Simulation summary

L12 Ir3Ta (Pm-3m) by DFT-r2SCAN => elastic stiffness constant C44 271.2 GPa, Hill-averaged Poisson ratio 0.237, longitudinal sound velocity v_l (polycrystalline) 5.549 km/s, aggregate shear-wave velocity V_S 3.257 km/s, Θ_D (elastic) 436.9 K
NiLuP (F-43m) by DFT-PBE => elastic stiffness constant C44 41.81 GPa, Hill-averaged Poisson ratio 0.319, longitudinal sound velocity v_l (polycrystalline) 4.576 km/s, aggregate shear-wave velocity V_S 2.358 km/s, Θ_D (elastic) 306.4 K
PtZrGe (F-43m) by DFT-PBE => elastic stiffness constant C44 73.06 GPa, Hill-averaged Poisson ratio 0.319, longitudinal sound velocity v_l (polycrystalline) 4.742 km/s, aggregate shear-wave velocity V_S 2.445 km/s, Θ_D (elastic) 300.7 K
WSiC2 (I-42d) by MACE-MPA-0 (machine-learned potential) => elastic stiffness constant C44 75.33 GPa
BiCdSrF (P4/nmm) by SevenNet-l3i5 (machine-learned potential) (remark: doubtful: it relaxed to a cell whose proportions differ from the given one's by over 8%) => elastic stiffness constant C44 1.20 GPa
hexagonal diamond Si (P63/mmc) by GFN1-xTB (tight binding) => elastic stiffness constant C44 34.58 GPa, Hill-averaged Poisson ratio 0.273, calculated Vickers hardness (empirical relation) 6.708 GPa, longitudinal sound velocity v_l (polycrystalline) 8.192 km/s, aggregate shear-wave velocity V_S 4.580 km/s, Θ_D (elastic) 541.6 K; vs expt.: Si (Fd-3m): longitudinal speed of sound = 8.95 km/s (298 K, isotropic average from elastic moduli), transverse speed of sound = 5.39 km/s (single crystal); Si (cubic, Fd-3m): Knoop hardness = 1150 kgf/mm² (298 K); Si (diamond cubic, Fd-3m): Poisson's ratio = 0.28 (300 K, (100) orientation); Si (phase not stated): Debye temperature = 645 K (low temperature limit)
AlGaInAs3 (P3m1) by SevenNet-l3i5 (machine-learned potential) => elastic stiffness constant C44 24.97 GPa
TiN (titanium(III) nitride) by DFT (LDA) => elastic stiffness constant C44 176.3 GPa, Hill-averaged Poisson ratio 0.225, longitudinal sound velocity v_l (polycrystalline) 10.33 km/s, aggregate shear-wave velocity V_S 6.152 km/s, Θ_D (elastic) 969.2 K; vs expt.: C44 = 163 GPa (cubic), Poisson's ratio = 0.23 (298 K), longitudinal speed of sound = 9.4 km/s (Brillouin scattering), transverse speed of sound = 5.72 km/s (Brillouin scattering), Debye temperature = 636 K (B1, calorimetric, computed per mole of metal atoms only, low-temperature specific heat)